GaB4N5 in R3m by DFT (PBEsol) → volume 6.9 Å³/atom